Q: What does a collision-limit estimate on CCSD(T)//PBE0-D3(BJ) give for the gas-phase reaction [AlH2(SMe)]2 → 2 AlH2(SMe) (remark: not checked against measurements)?
A: The log10 of the upper limit to the high-pressure-limit rate constant (s⁻¹) at 200 °C is -0.5, the log10 of the upper limit to the high-pressure-limit rate constant (s⁻¹) at 300 °C is 3.0 and the log10 of the upper limit to the high-pressure-limit rate constant (s⁻¹) at 400 °C is 5.4.

Task: estimate the a collision-limit estimate on ωB97M(2)//PBE0-D3(BJ) result for the gas-phase reaction Co(MeCp)2 → Co(MeCp) + MeCp (remark: not checked against measurements; far from the other functionals; a ground state's spin is unsure).
Answer: log10 of the upper limit to the high-pressure-limit rate constant (s⁻¹) at 200 °C -30.6, log10 of the upper limit to the high-pressure-limit rate constant (s⁻¹) at 300 °C -21.7 and log10 of the upper limit to the high-pressure-limit rate constant (s⁻¹) at 400 °C -15.4

Q: What does a collision-limit estimate on ωB97M(2)//PBE0-D3(BJ) give for the gas-phase reaction Te(SiMe3)2 → Te(SiMe3) + SiMe3 (remark: not checked against measurements; spin-orbit coupling is treated only roughly)?
A: The log10 of the upper limit to the high-pressure-limit rate constant (s⁻¹) at 200 °C is -13.1, the log10 of the upper limit to the high-pressure-limit rate constant (s⁻¹) at 300 °C is -7.4 and the log10 of the upper limit to the high-pressure-limit rate constant (s⁻¹) at 400 °C is -3.4.

Task: estimate the a collision-limit estimate on ωB97M(2)//PBE0-D3(BJ) result for the gas-phase reaction [Ga(vinyl)Cl2]2 → 2 Ga(vinyl)Cl2 (remark: not checked against measurements).
Answer: log10 of the upper limit to the high-pressure-limit rate constant (s⁻¹) at 200 °C 9.1, log10 of the upper limit to the high-pressure-limit rate constant (s⁻¹) at 300 °C 10.9 and log10 of the upper limit to the high-pressure-limit rate constant (s⁻¹) at 400 °C 12.2

Task: estimate the a collision-limit estimate on ωB97M-V//PBE0-D3(BJ) result for the gas-phase reaction CH2Br2 → CH2Br + Br (remark: not checked against measurements).
Answer: log10 of the upper limit to the high-pressure-limit rate constant (s⁻¹) at 200 °C -11.9, log10 of the upper limit to the high-pressure-limit rate constant (s⁻¹) at 300 °C -6.8 and log10 of the upper limit to the high-pressure-limit rate constant (s⁻¹) at 400 °C -3.3

Task: estimate the a collision-limit estimate on ωB97M(2)//PBE0-D3(BJ) result for the gas-phase reaction Sr(iPr-fmd)2 → Sr(iPr-fmd) + iPr-fmd (iPr-fmd: N,N'-diisopropylformamidinato) (remark: not checked against measurements).
Answer: log10 of the upper limit to the high-pressure-limit rate constant (s⁻¹) at 200 °C -25.5, log10 of the upper limit to the high-pressure-limit rate constant (s⁻¹) at 300 °C -17.4 and log10 of the upper limit to the high-pressure-limit rate constant (s⁻¹) at 400 °C -11.7

Q: What does a collision-limit estimate on r2SCAN-D4//PBE0-D3(BJ) give for the gas-phase reaction TiCl3(NEtMe) → TiCl2(NEtMe) + Cl (remark: not checked against measurements)?
A: The log10 of the upper limit to the high-pressure-limit rate constant (s⁻¹) at 200 °C is -30.0, the log10 of the upper limit to the high-pressure-limit rate constant (s⁻¹) at 300 °C is -21.8 and the log10 of the upper limit to the high-pressure-limit rate constant (s⁻¹) at 400 °C is -16.0.

Q: What does a collision-limit estimate on CCSD(T)//PBE0-D3(BJ) give for the gas-phase reaction AlMe3(py) → AlMe3 + pyridine (py: pyridine) (remark: not checked against measurements)?
A: The log10 of the upper limit to the high-pressure-limit rate constant (s⁻¹) at 200 °C is 6.2, the log10 of the upper limit to the high-pressure-limit rate constant (s⁻¹) at 300 °C is 8.3 and the log10 of the upper limit to the high-pressure-limit rate constant (s⁻¹) at 400 °C is 9.7.

Task: estimate the a collision-limit estimate on r2SCAN-D4//PBE0-D3(BJ) result for the gas-phase reaction Mg(EtCp)2 → Mg(EtCp) + EtCp (remark: not checked against measurements).
Answer: log10 of the upper limit to the high-pressure-limit rate constant (s⁻¹) at 200 °C -14.0, log10 of the upper limit to the high-pressure-limit rate constant (s⁻¹) at 300 °C -7.9 and log10 of the upper limit to the high-pressure-limit rate constant (s⁻¹) at 400 °C -3.7

Q: What does a collision-limit estimate on ωB97M(2)//PBE0-D3(BJ) give for the gas-phase reaction Zn(OtBu)2 → Zn(OtBu) + OtBu (remark: not checked against measurements)?
A: The log10 of the upper limit to the high-pressure-limit rate constant (s⁻¹) at 200 °C is -20.9, the log10 of the upper limit to the high-pressure-limit rate constant (s⁻¹) at 300 °C is -13.7 and the log10 of the upper limit to the high-pressure-limit rate constant (s⁻¹) at 400 °C is -8.7.

Task: estimate the a collision-limit estimate on ωB97M-V//PBE0-D3(BJ) result for the gas-phase reaction AlH3(OMe2) → AlH3 + Me2O (remark: not checked against measurements).
Answer: log10 of the upper limit to the high-pressure-limit rate constant (s⁻¹) at 200 °C 6.1, log10 of the upper limit to the high-pressure-limit rate constant (s⁻¹) at 300 °C 8.0 and log10 of the upper limit to the high-pressure-limit rate constant (s⁻¹) at 400 °C 9.2

Task: estimate the a collision-limit estimate on ωB97M-V//PBE0-D3(BJ) result for the gas-phase reaction TeH(OEt) → TeH + OEt (remark: not checked against measurements; spin-orbit coupling is treated only roughly).
Answer: log10 of the upper limit to the high-pressure-limit rate constant (s⁻¹) at 200 °C -3.4, log10 of the upper limit to the high-pressure-limit rate constant (s⁻¹) at 300 °C 0.3 and log10 of the upper limit to the high-pressure-limit rate constant (s⁻¹) at 400 °C 2.9

Q: What does a collision-limit estimate on CCSD(T)//PBE0-D3(BJ) give for the gas-phase reaction SiMe3(iBu) → SiMe3 + iBu (remark: not checked against measurements)?
A: The log10 of the upper limit to the high-pressure-limit rate constant (s⁻¹) at 200 °C is -20.8, the log10 of the upper limit to the high-pressure-limit rate constant (s⁻¹) at 300 °C is -13.7 and the log10 of the upper limit to the high-pressure-limit rate constant (s⁻¹) at 400 °C is -8.7.

Q: What does a collision-limit estimate on ωB97M-V//PBE0-D3(BJ) give for the gas-phase reaction SiF3(OH) → SiF3 + OH (remark: not checked against measurements)?
A: The log10 of the upper limit to the high-pressure-limit rate constant (s⁻¹) at 200 °C is -46.3, the log10 of the upper limit to the high-pressure-limit rate constant (s⁻¹) at 300 °C is -35.1 and the log10 of the upper limit to the high-pressure-limit rate constant (s⁻¹) at 400 °C is -27.3.

Task: estimate the a collision-limit estimate on ωB97M-V//PBE0-D3(BJ) result for the gas-phase reaction ZnCl2(PH3) → ZnCl2 + PH3 (remark: not checked against measurements).
Answer: log10 of the upper limit to the high-pressure-limit rate constant (s⁻¹) at 200 °C 11.4, log10 of the upper limit to the high-pressure-limit rate constant (s⁻¹) at 300 °C 12.1 and log10 of the upper limit to the high-pressure-limit rate constant (s⁻¹) at 400 °C 12.6

Task: estimate the a collision-limit estimate on ωB97M-V//PBE0-D3(BJ) result for the gas-phase reaction ZnMe(NC4H8) → ZnMe + NC4H8 (NC4H8: pyrrolidino) (remark: not checked against measurements).
Answer: log10 of the upper limit to the high-pressure-limit rate constant (s⁻¹) at 200 °C -13.0, log10 of the upper limit to the high-pressure-limit rate constant (s⁻¹) at 300 °C -7.5 and log10 of the upper limit to the high-pressure-limit rate constant (s⁻¹) at 400 °C -3.6